Computed values

Compound	Space group	Case	Functional	Theoretical bandgap [eV]
Ti2HfSe6	P-31m, no. 162	2D form, 2 layers	HSE06+D3(BJ)	0.42
Ni2Sc2Si (010) surface	C2/c, no. 15	7.5 Å film	DFT-HSE06	0.00
NiHfSc (001) surface	Pnma, no. 62	7.6 Å film	r2SCAN+rVV10	0.00
La3Ba3As2PSe3	Cm, no. 8	-	B3PW91	1.79
Nb2Cd2O7	C2/m, no. 12	-	DFT-HSE06	4.71
Ba2NiP	R3m	(11-20) surface, 4.1 Å film	DFT-PBEsol	0.00
NaKCsP (10-10) surface	P-3m1, no. 164	9.0 Å film	r2SCAN+D3(BJ)	0.32
PtRuO4 (010) surface	P2_1/c, no. 14	6.7 Å film	DFT-HSE06	0.00